Calculated properties

Compound	Theory	Remark	Result
MoO(HCl)(NH2)Cl3(ads) on β-Mo2N(001) (Mo/N-term.)	RPBE//rev-vdW-DF2	the same calculation in rev-vdW-DF2 missed its lab check; some starts fell apart, so it may be short-lived	formation energy referenced to solid Mo and gas-phase HCl, NH3, H2O and H2 -2.16 eV
SiCl adsorbate on Rh(100)	r2SCAN+rVV10//rev-vdW-DF2	the same calculation in rev-vdW-DF2 missed its lab check	energy of formation from SiH4(g), HCl(g) and H2(g) -3.85 eV